Simulation summary

| formula | symmetry | system | theory | calculated largest spacing between adjacent energy levels near the Fermi level [eV] | calculated gap between the highest occupied and lowest unoccupied levels [eV] |
|---|---|---|---|---|---|
| orthorhombic Hf$_2$Ni$_2$AlSb | Fdd2 | Nb substitutional on Hf (NbHf), on 1 of 8 sublattice sites | vdW-DF3-opt2 | 0.518 | 0.000 |
| RaI4 | P-1 | - | HSE | 2.446 | 2.446 |